Calculated properties

MgY2 in R32, No. 155, neutral Va(Y) defect (next to 6 Mg and 6 Y), 24-atom host supercell
functional: PBEsol
mean outward shift of the defect site's first shell of neighbours: 0.013 Å
largest shift of a host atom: 0.106 Å

AgAuTe in Cmcm, (100) surface, 8.8 Å film
functional: PBEsol+D3(BJ)
electron affinity: 4.1 eV

Sc2Se2Te in R3m, No. 160, sheet, thickness of 2 layers
functional: rev-vdW-DF2
calculated smallest direct gap: 0.929 eV

Sc2GaAlO6 in R3, No. 146
functional: PBEsol
energy of mixing from Sc3AlO6 and Ga3AlO6 in the R3 structure: 8.896 meV/atom

CsSrBr2Cl in Pm, No. 6
functional: HSE06
calculated band gap: 5.7 eV

HgZnS2 in R3m, No. 160, (11-20) slab, film thickness 4.0 Å
functional: PBE
surface energy: 0.3 J/m2

TiPtSi in F-43m, No. 216
functional: PBE
lattice constant a: 5.897 Å

γ-GaSe in R3m, sheet, 1 layer
functional: vdW-DF-cx
ionization potential: 5.7 eV
measured: GaSe (phase not stated): ionisation energy = 5.4 eV

L10 NiCu in P4/mmm, No. 123, Au(Cu) defect, 1/16 substitution
functional: r2SCAN+rVV10
substitution energy: 0.3 eV

GaAlP2 in Pmc21, No. 26, (110) slab, film thickness 10.0 Å
functional: HSE06@PBE
electron affinity: 3.6 eV

SnGeO4 in Cmmm, No. 65, (010) slab, film thickness 16.4 Å
functional: LDA
electron affinity: 6.8 eV

AlGa3Te2SeS, sheet
functional: LDA
remark: doubtful: it includes the strain energy of another functional's geometry
energy of mixing from Al4Te2SeS and Ga4Te2SeS as such sheets: -25.01 meV/atom